| crystal | symmetry | system | theory | remark | density of states within about 0.2 eV of the Fermi level [states/eV per atom] |
|---|---|---|---|---|---|
| MnGa12 | Im-3 | (001) surface, 7.5 Å film | HSE12s | doubtful | 0.317 |
| Pd6La2B | R-3m, #166 | (0001) surface plane, 20.5 Å film | HSE | - | 0.259 |